Computed values

r2SCAN with semicore states predicts that an O atom (bonded to 1 In, 3 Ga and 1 Zn at 1.95 to 2.34 Å) in amorphous indium gallium zinc oxide with an atomic ratio of In:Ga:Zn = 2:3:1 (defect-free, melt-quenched sample 3) (remark: such values missed their lab check; a learned potential made the glass) has a nuclear quadrupole coupling constant C_Q of ¹⁷O of 2.30 MHz. r2SCAN with semicore states predicts that an O atom (bonded to 1 In and 3 Ga at 1.87 to 2.65 Å) in amorphous In-Ga oxide (In:Ga = 1:5) (defect-free, quenched sample 3) (remark: such values missed their lab check; a learned potential made the glass) has a nuclear quadrupole coupling constant C_Q of ¹⁷O of 2.94 MHz. HSE06 on r2SCAN geometries gives an O atom (bonded to 2 In, 1 Ga and 1 Zn; 3.06 Å from the defect) at an O vacancy with one H 2.2 Å away (charge -1; as H on metal; the missing O was bonded to 3 In and 1 Ga; the metals nearest to the vacant site are Ga at 1.6 Å, In at 2.2 Å, In at 2.5 Å, In at 2.5 Å and Ga at 3.4 Å) in amorphous indium gallium zinc oxide with an atomic ratio of In:Ga:Zn = 2:1:2 (remark: such values missed their lab check; a learned potential made the glass; it may ionize in a larger cell; metals trap two of the electrons, and in HSE06 such forms are almost never as stable as charge +1) a nuclear quadrupole coupling constant C_Q of ¹⁷O of 2.90 MHz. LAK on r2SCAN geometries gives an O atom (bonded to 3 Ga; 3.22 Å from the defect) at interstitial H (charge -1; as H on metal; nearest metals Ga at 1.6 Å, Ga at 2.7 Å, Ga at 2.9 Å, Zn at 3.2 Å and Zn at 3.4 Å) in amorphous indium gallium zinc oxide with an atomic ratio of In:Ga:Zn = 1:2:1 (remark: such values missed their lab check; a learned potential made the glass; usually not the lowest form at this charge) a nuclear quadrupole coupling constant C_Q of ¹⁷O of 5.43 MHz. DFT (r2SCAN) predicts that an O atom (bonded to 2 In and 2 Zn; 3.50 Å from the defect) at interstitial H (charge -1; as a hydroxyl; nearest metals Zn at 2.5 Å, Zn at 2.7 Å, In at 2.8 Å, In at 2.8 Å and In at 3.0 Å) in amorphous oxide of In and Zn in the atomic ratio 1:1 (remark: such values missed their lab check; a learned potential made the glass; it may ionize in a larger cell; metals trap two of the electrons, and in HSE06 such forms are almost never as stable as charge +1) has a nuclear quadrupole coupling constant C_Q of ¹⁷O of 4.04 MHz and a quadrupole asymmetry parameter η of 0.15. LAK on r2SCAN geometries gives an O atom (bonded to 2 Ga and 2 Zn at 1.85 to 2.36 Å) in amorphous oxide of Ga and Zn in the atomic ratio 2:1 (defect-free, melt-quenched sample 3) (remark: such values missed their lab check; a learned potential made the glass) a nuclear quadrupole coupling constant C_Q of ¹⁷O of -3.95 MHz. r2SCAN with semicore states gives an O atom (bonded to 1 Ga and 3 Zn at 1.88 to 2.08 Å) in amorphous In-Ga-Zn oxide (In:Ga:Zn = 1:1:2) (defect-free, quenched sample 7) (remark: such values missed their lab check; a learned potential made the glass) a nuclear quadrupole coupling constant C_Q of ¹⁷O of -2.97 MHz. HSE06 on r2SCAN geometries gives an O atom (bonded to 4 Zn; 2.96 Å from the defect) at interstitial H (charge -1; as H on metal; nearest metals Zn at 1.6 Å, Zn at 1.8 Å, Zn at 2.2 Å, Zn at 3.3 Å and Zn at 3.3 Å) in amorphous oxide of In and Zn in the atomic ratio 1:5 (remark: such values missed their lab check; a learned potential made the glass; usually not the lowest form at this charge; includes a lasting rearrangement of the glass) a nuclear quadrupole coupling constant C_Q of ¹⁷O of -3.84 MHz. DFT (r2SCAN) predicts that an O atom (bonded to 1 Ga and 3 Zn; 2.72 Å from the defect) at an O vacancy holding one H (charge +1; as H on metal; the missing O was bonded to 1 Ga and 2 Zn; nearest metals Zn at 1.7 Å, Zn at 1.9 Å, Ga at 2.4 Å, Zn at 2.8 Å and Zn at 2.8 Å) in amorphous oxide of Ga and Zn in the atomic ratio 1:5 (remark: such values missed their lab check; a learned potential made the glass) has a nuclear quadrupole coupling constant C_Q of ¹⁷O of -2.65 MHz and a quadrupole asymmetry parameter η of 0.52. LAK on r2SCAN geometries gives an O atom (bonded to 3 Ga; 3.71 Å from the defect) at interstitial H (charge -1; as a hydroxyl; nearest metals Ga at 2.5 Å, In at 2.7 Å, Ga at 2.8 Å, Ga at 3.0 Å and In at 3.1 Å) in amorphous oxide of In and Ga in the atomic ratio 1:2 (remark: such values missed their lab check; a learned potential made the glass; metals trap two of the electrons, and in HSE06 such forms are almost never as stable as charge +1) a nuclear quadrupole coupling constant C_Q of ¹⁷O of 5.37 MHz. LAK on r2SCAN geometries gives an O atom (bonded to 4 Zn; 3.91 Å from the defect) at interstitial H (charge -1; as H on metal; nearest metals Zn at 1.7 Å, In at 1.9 Å, Zn at 2.2 Å, Zn at 3.3 Å and In at 3.5 Å) in amorphous In-Ga-Zn oxide (In:Ga:Zn = 5:1:6) (remark: such values missed their lab check; a learned potential made the glass; usually not the lowest form at this charge) a nuclear quadrupole coupling constant C_Q of ¹⁷O of 2.30 MHz. DFT (r2SCAN) gives an O atom (bonded to 2 In and 1 Ga; 2.98 Å from the defect) at an O vacancy (charge 0; the missing O was bonded to 2 In and 2 Ga; nearest metals Ga at 1.5 Å, Ga at 1.7 Å, In at 2.5 Å, In at 2.7 Å and In at 3.6 Å) in amorphous oxide of In and Ga in the atomic ratio 3:1 (remark: such values missed their lab check; a learned potential made the glass) a nuclear quadrupole coupling constant C_Q of ¹⁷O of 5.28 MHz and a quadrupole asymmetry parameter η of 0.41.